Computed values

With WC, we obtain for B2 CoAl (space group Pm-3m) a volume of 11 Å³ per atom.

With DFT-PBEsol, we obtain for the SrCaPBr(110) surface (space group P4/mmm) (film 12.3 angstroms in thickness) a surface energy of 0.3 J/m².

With PET-OMAD-S (machine-learned potential), we obtain for the (0001) surface of GaP (space group R-3m) (19.3 Å film) a surface energy of 1.2 J/m². When GaP (F-43m) is measured, the surface energy is 1.5 J/m² (single crystal, (110) face, indentation bend fracture).

Calculations on the Pd<sub>3</sub>Zn(0001) surface (space group P6<sub>3</sub>/mmc) (film 4.5 angstroms in thickness) with PET-MAD-S 1.6 (machine-learned potential) yield a surface energy of 1.4 J/m².

Calculations on ordered AlP<sub>0.2</sub>As<sub>0.8</sub> (space group I-4m2) with DFT (LDA) (remark: doubtful: it includes the strain energy of another functional's geometry) yield a formation energy of -0.5 eV per atom.

Calculations on Ga<sub>3</sub>AsSb<sub>2</sub> (space group I-4m2) with AM05 (remark: doubtful: it includes the strain energy of another functional's geometry) yield a formation energy of -0.2 eV per atom.

Calculations on a sheet of AuAlSe2 (space group Pmn21) (2 layers) with PBE+D3 yield a theoretical smallest direct gap of 0.567 eV.

Calculations on hexagonal WSi<sub>2</sub> (space group P6<sub>4</sub>22) with rev-vdW-DF2 (remark: doubtful: it includes the strain energy of another functional's geometry) yield a formation energy of -0.2 eV per atom. Experimentally, WSi2 (I4/mmm) has a formation enthalpy of -22.4 kcal/mol (298 K).

With PET-OMAD-S (machine-learned potential), we obtain for the CdIn<sub>4</sub>As<sub>4</sub>S(11-20) surface (space group R3m) (film 8.7 angstroms in thickness) a surface energy of 0.5 J/m².

Calculations on the rutile ZnF<sub>2</sub>(110) surface (space group P4<sub>2</sub>/mnm) (film 13.6 angstroms in thickness) with TPSS (remark: doubtful: it includes the strain energy of another functional's geometry) yield a surface energy of 0.4 J/m².

Calculations on a sheet of 3R-MoSe2 (space group R3m) (1 layer) with DFT (LDA) yield an ionization potential of 5.6 eV.

Calculations on the Mg<sub>2</sub>Si(111) surface (space group Fm-3m) (film 11.0 angstroms in thickness) with HSE06@PBE yield a theoretical smallest direct gap of 1.845 eV. In the lab, bulk Mg2Si (antifluorite, Fm-3m) shows a smallest direct gap of 2.27 eV (E0 transition at k = 0, tentative assignment, electroreflectance).

Calculations on AlGa<sub>3</sub>N<sub>2</sub>P<sub>2</sub> (space group Pm) with DFT-PBEsol yield a density of 4.505 g/cm³, a mean distance to the nearest neighbour of 2.053 Å, a lattice constant a of 5.646 Å, a lattice constant b of 3.456 Å, a lattice constant c of 6.160 Å and a β of the conventional cell of 90.55 °.

Calculations on ZrPtSn (space group F-43m) with r²SCAN+D3(BJ) yield a theoretical smallest direct gap of 1.887 eV.

With DFT-PBE, we obtain for an ultrathin sheet of BiSc<sub>3</sub>Se<sub>2</sub>S<sub>4</sub> (remark: doubtful) an electron affinity of 5.0 eV.

Calculations on ZnCdHg<sub>2</sub>S<sub>3</sub>Se (space group Pmm2) with DFT (LDA) yield an elastic Debye temperature of 200.1 K.

With GFN1-xTB (tight binding), we obtain for As incorporated on the Se sublattice (As<sub>Se</sub>) (site 1 of 3) in NbMoSSe<sub>3</sub> (space group P3m1) (on 1 of 12 sublattice sites) a density of states within about 0.4 eV of the Fermi level of 0.703 states/eV per atom.

Calculations on the PtGe<sub>2</sub>(100) surface (space group Pnnm) (film 11.7 angstroms in thickness) with DFT-PBE yield a mean distance to the nearest neighbour of 2.482 Å, a distance between the film's outermost nuclei of 10.73 Å and a shortest distance between two atoms of 2.462 Å.

With DFT (r2SCAN), we obtain for ordered In<sub>0.5</sub>Ga<sub>0.5</sub>P (space group R3m) (-1% biaxial strain in the (0001) plane ({111} of the parent cubic lattice)) a theoretical widest gap near the Fermi level of 1.071 eV and a theoretical gap between filled and empty levels of 1.071 eV. Experiment gives unstrained In0.5Ga0.5P (alloy, F-43m) a band gap of 1.9 eV (298 K, direct, random alloy (disordered Ga/In)).

With DFT-PBEsol, we obtain for the TaWMo(11-20) surface (space group P3m1) (film 9.1 angstroms in thickness) (remark: doubtful: it includes the strain energy of another functional's geometry) a surface energy of 3.2 J/m².

With DFT-PBEsol, we obtain for a potassium-for-rubidium substitution in Mo3RbTe3 (space group P6_3/m, #176) (on 1 of 4 sublattice sites) a lattice constant a of 9.775 Å, a lattice constant c of 4.570 Å, a mean distance from the doped site to its 9 nearest neighbours of 3.678 Å and a change in volume per atom of -1.052 %.

With DFT-PBEsol, we obtain for a neutral In-on-K antisite in KInBr2 (space group P-3m1) (36-atom cell, from the pure elements) (remark: doubtful: it includes the strain energy of another functional's geometry) a formation energy of 2.4 eV.

Calculations on N incorporated on the O sublattice (N<sub>O</sub>) (next to 3 Mg and 1 Zn) in MgZn<sub>2</sub>O<sub>3</sub> (space group P3m1) (8.33% N doping) with DFT (r2SCAN) (remark: doubtful) yield a largest spin moment on one atom of 0.508 μB.

Calculations on the (110) surface of ScVSi4 (space group F222) (8.4 Å film) with revPBE yield a work function of 3.6 eV.

With DFT-PBE, we obtain for neutral interstitial Sn (Sn<sub>i</sub>) in AgGaSn<sub>2</sub>O<sub>6</sub> (space group R3) (calculated in a cell of 40 atoms) a largest shift of a host atom of 1.800 Å.

Calculations on the LaRhSi<sub>3</sub>(100) surface (space group I4mm) (film 8.5 angstroms in thickness) with rev-vdW-DF2 yield a work function of 4.2 eV.

With optB88-vdW, we obtain for Si incorporated on the As sublattice (Si<sub>As</sub>) in La<sub>6</sub>GaAs (space group P4/mmm) (on 1 of 4 sublattice sites) (remark: doubtful: it includes the strain energy of another functional's geometry) a substitution energy of 1.2 eV.

With PET-OMat-S (machine-learned potential), we obtain for a neutral missing Te atom (V<sub>Te</sub>) (site 3 of 4) in ordered W<sub>0.25</sub>Mo<sub>0.75</sub>Te<sub>2</sub> (space group Pmm2) (24 atoms per supercell, pure elements as reference) (remark: doubtful: it includes the strain energy of another functional's geometry) a formation energy of 2.9 eV.

Calculations on NaSr<sub>2</sub>LaTi<sub>4</sub>O<sub>12</sub> (space group P-42m) with r²SCAN+rVV10 yield a formation energy of -3.5 eV per atom.

With DFT (r2SCAN), we obtain for Cu<sub>2</sub>AlGaS<sub>4</sub> (space group I-4) a theoretical widest gap near the Fermi level of 1.709 eV and a theoretical gap between filled and empty levels of 1.709 eV.

With DFT (LDA), we obtain for the Na<sub>4</sub>ZrCO<sub>6</sub>(100) surface (space group C2) (film 9.3 angstroms in thickness) (remark: doubtful: it includes the strain energy of another functional's geometry) a surface energy of 0.6 J/m².

Calculations on Ta incorporated on the Nb sublattice (Ta<sub>Nb</sub>) (site 1 of 2) in Nb<sub>4</sub>TiN<sub>5</sub> (space group I4/mmm) (on 1 of 20 sublattice sites) with DFT-PBE yield a density of states within about 0.4 eV of the Fermi level of 0.458 states/eV per atom.